Calculated properties

Within transition-state theory on rev-vdW-DF2//r2SCAN+rVV10, the reaction Zr-O-H* + InMe3 → Zr-O-InMe2* + CH4 (next cycle's ligand exchange; following O-H* + ZrCl4 → O-ZrCl3* + HCl and then O-ZrCl3* + H2O → O-ZrCl2(OH)* + HCl and then O-ZrCl2(OH)* + H2O → O-ZrCl(OH)2* + HCl and then O-ZrCl(OH)2* + H2O → O-Zr(OH)3* + HCl; the grafted Zr is bonded to one O and one OH of the surface) on (101)-oriented alpha-cristobalite SiO$_2$ with a silanol number of 4.9 OH/nm2 (all single silanols) (calculated in a cell of 1.63 square nanometers) (remark: r2SCAN+rVV10 missed its lab check on barriers) is found to have a log10 of the rate constant of crossing the barrier in s⁻¹ (from the adsorbed state, 300 °C) of 7.7 and a log10 of the rate constant of crossing the barrier in s⁻¹ (from the adsorbed state, 400 °C) of 8.3.